DFT results

amorphous Ga-Zn mixed oxide with a molar Ga-to-Zn ratio of 1:1, Zn atom (bonded to 4 O; 2.56 Å from the defect) at interstitial H (charge -1; as a hydroxyl; nearest metals Zn at 2.2 Å, Zn at 2.3 Å, Ga at 2.4 Å, Ga at 2.5 Å and Zn at 2.6 Å) / r²SCAN (remark: such values missed their lab check; a learned potential made the glass; metals trap two of the electrons; includes a lasting rearrangement of the glass) / quadrupole coupling C_Q of ⁶⁷Zn 20.3 MHz / field-gradient asymmetry η 0.59